DFT results

| Formula | System | Method | Remark | Result |
|---|---|---|---|---|
| a parallel bilayer of GaSe-type InTe in AbbA AbbA stacking | sites lettered from the bottom, anions in capitals | rev-vdW-DF2 | not checked against measurements; sensitive to the choice of valence shells | energy relative to AbbA BccB stacking 106.71 meV per unit cell; interlayer spacing between the facing atomic planes 4.137 Å |
| parallel bilayer of GaS in AbbA AbbA stacking | at +2% biaxial strain, sites lettered from the bottom, anions in capitals | rev-vdW-DF2 | not checked against measurements | energy relative to AbbA BccB stacking 68.52 meV per unit cell; interlayer spacing between the facing atomic planes 3.744 Å |
| bilayer of GaSe-type GaInTe2 (Te-In-Ga-Te from the bottom) on GaSe-type GaInTe2 (Te-Ga-In-Te from the bottom) midway between AbbA BccB and AbbA CaaC stacking | sites lettered from the bottom, anions in capitals | LDA | not checked against measurements | energy relative to AbbA BccB stacking 23.83 meV per unit cell; interlayer spacing between the facing atomic planes 3.329 Å |
| bilayer of GaSe-type In2SeTe (Se-In-In-Te from the bottom) in AbbA AbbA stacking | sites lettered from the bottom, anions in capitals | rev-vdW-DF2 | not checked against measurements; sensitive to the choice of valence shells | energy relative to AbbA BccB stacking 101.80 meV per unit cell; interlayer spacing between the facing atomic planes 3.941 Å |
| bilayer of GaSe-type Ga2SeTe (Se-Ga-Ga-Te from the bottom) with its upper layer shifted 1/6 of the cell's long diagonal from AbbA AbbA stacking | sites lettered from the bottom, anions in capitals, AbbA BccB is at 1/3 | r²SCAN+rVV10 | not checked against measurements | energy relative to AbbA BccB stacking 48.86 meV per unit cell; interlayer spacing between the facing atomic planes 3.821 Å; electrostatic potential step (vacuum above minus below) 699.6 mV |
| bilayer of GaSe-type In2SSe (Se-In-In-S from the bottom) on GaSe-type In2SSe (S-In-In-Se from the bottom) in AbbA AbbA stacking | sites lettered from the bottom, anions in capitals | rev-vdW-DF2 | not checked against measurements; sensitive to the choice of valence shells | energy relative to AbbA BccB stacking 82.33 meV per unit cell; interlayer spacing between the facing atomic planes 3.747 Å |
| parallel bilayer of GaSe-type AlSe on GaSe midway between AbbA BccB and AbbA CaaC stacking | sites lettered from the bottom, anions in capitals, strained to a common lattice | LDA | not checked against measurements | energy relative to AbbA BccB stacking 12.81 meV per unit cell; interlayer spacing between the facing atomic planes 3.270 Å; electrostatic potential step (vacuum above minus below) 39.0 mV |
| a bilayer of GaSe-type GaInS2 (S-Ga-In-S from the bottom) on GaSe midway between AbbA BccB and AbbA CaaC stacking | sites lettered from the bottom, anions in capitals, strained to a common lattice | LDA | not checked against measurements | energy relative to AbbA BccB stacking 16.90 meV per unit cell; interlayer spacing between the facing atomic planes 3.159 Å; electrostatic potential step (vacuum above minus below) -383.0 mV |
| bilayer of GaSe-type Ga2SSe (S-Ga-Ga-Se from the bottom) on GaSe-type Ga2SSe (Se-Ga-Ga-S from the bottom) in AbbA AbbA stacking | sites lettered from the bottom, anions in capitals | HSE06-D3(BJ) on r²SCAN+rVV10 geometries | not checked against measurements; sensitive to the layer spacing, which this method didn't relax | energy relative to AbbA BccB stacking 99.34 meV per unit cell |